| formula | case | method | TS distance between the S and Al atoms that become bonded [angstrom] | TS distance between the H and Sb atoms that become bonded [angstrom] | TS bond length of the S–H bond that is cleaved [angstrom] | lower bound on the size of the imaginary frequency along the reaction coordinate at the TS [1/cm] |
|---|---|---|---|---|---|---|
| clean AlSb(110) | reaction H2S(g) → SH* + H* (dissociative adsorption; SH goes to the Al atom and H to the Sb atom) at two bonded surface atoms (bare Al and bare Sb), 1.61 nm² cell | r2SCAN+rVV10 | 2.31 | 1.97 | 1.85 | 583 |